| formula | symmetry | case | theory | remark | result | experiment |
|---|---|---|---|---|---|---|
| 4H-SiC | P63mc | F on C's site, in its lowest form at each charge | r²SCAN | not checked against measurements | (+/0) level relative to the valence band maximum 2.41 eV; pressure coefficient of the (+1/0) charge transition level with respect to the valence band edge 10 meV/GPa; pressure coefficient of the (+1/0) transition level relative to the conduction band, as depth below the CBM -8 meV/GPa | - |
| monoclinic HfO2 | P21/c | P on O's site, on the O site with 4 Hf neighbours at a mean 2.20 Å, net spin 0 μB at charge +3 and 1 μB at charge +2, in a metastable form at charge +2 | HISS | it has rearranged away from the named sites; one charge is never the lowest (negative U); this method missed its lab check | (3+/2+) level relative to the valence band maximum 5.17 eV; (3+/2+) level's depth below the conduction band minimum 1.41 eV | - |
| InGaZnO₄ | P2/m | chromium on the gallium site (Cr_{Ga}), cation-ordered cell, M = 2 μB at charge +1, M = 3 μB at charge 0 | HISS | this method missed its lab check | (+/0) level relative to the valence band maximum 2.12 eV; (+/0) level's depth below the conduction band minimum 1.92 eV | - |
| β-Ga2O3 | C2/m | Te on O's site, on the O site with 3 Ga neighbours at a mean 1.91 Å, net spin 0 μB at charge +4 and 1 μB at charge +3 | DD-r²SCAN | the same atoms are lower as another defect; one charge is never the lowest (negative U); an unsure charge correction | (4+/3+) level relative to the valence band maximum 2.58 eV; (4+/3+) level's depth below the conduction band minimum 2.96 eV | - |
| MoSe₂ (2H, freestanding monolayer) with an in-plane pair of adjacent V_Se defects | - | - | HSE | the defect holds the carrier little better than the perfect sheet does; such values missed their lab check | (−/2−) level relative to the valence band maximum 2.20 eV; (−/2−) level's depth below the conduction band minimum -0.23 eV; vacuum-referenced (-1/-2) charge transition level -3.52 eV | - |
| ZrO₂ | P4₂/nmc | gallium on the zirconium site (Ga_{Zr}) | DD-RSH-CAM | this method missed its lab check | (+/−) level relative to the valence band maximum 2.14 eV; (+/−) level's depth below the conduction band minimum 4.53 eV; (−/3−) level relative to the valence band maximum 5.99 eV; (−/3−) level's depth below the conduction band minimum 0.68 eV | - |
| GaSb | - | fluorine on the antimony site (F_{Sb}) | HSE | an unsure finite-size correction; spin-orbit coupling matters here, and is left out; a charge may not be stable | (2+/0) level relative to the valence band maximum 0.07 eV; (2+/0) level's depth below the conduction band minimum 0.81 eV | - |
| an adatom of C on free-standing monolayer 2H-WS2 | - | - | dielectric-dependent range-separated hybrid r²SCAN | the same atoms are lower as another defect; such values missed their lab check | (2+/+) level relative to the valence band maximum -0.13 eV; (2+/+) level's depth below the conduction band minimum 3.05 eV; vacuum-referenced (+2/+1) charge transition level -6.56 eV; (+/0) level relative to the valence band maximum 1.35 eV; (+/0) level's depth below the conduction band minimum 1.58 eV; vacuum-referenced (+1/0) charge transition level -5.08 eV | - |
| wurtzite ZnO | P63mc | K on Zn's site, net spin 1 μB at charge 0 and 0 μB at charge -1 | HSE | - | (0/−) level relative to the valence band maximum 0.35 eV; (0/−) level's depth below the conduction band minimum 2.19 eV | - |
| Si | - | zirconium in an interstitial position (Zrᵢ), ground-state configuration in each charge state | r²SCAN | the spin is unsure | (+/0) level relative to the valence band maximum 0.56 eV; pressure coefficient of the (+1/0) charge transition level with respect to the valence band edge -17 meV/GPa; pressure coefficient of the (+1/0) transition level relative to the conduction band, as depth below the CBM -1 meV/GPa | Si (Fd-3m): defect level below the conduction band 0.42 eV (single crystal, for Zr, donor, interstitial, DLTS) |
| substrate-free 1L h-BN with one adsorbed Au atom | - | - | r²SCAN+rVV10+SOC | such values missed their lab check | (+/0) level relative to the valence band maximum -0.20 eV; vacuum-referenced (+1/0) charge transition level -6.24 eV; (0/−) level relative to the valence band maximum 2.96 eV; vacuum-referenced (0/-1) charge transition level -3.08 eV | - |
| bixbyite Dy₂O₃ | - | sulfur on the oxygen site (S_{O}) | DD-RSH-CAM | a charge may not be stable; the host's gap may be too wide; 4f levels left out | (−/2−) level relative to the valence band maximum 6.68 eV; (−/2−) level's depth below the conduction band minimum 0.05 eV | - |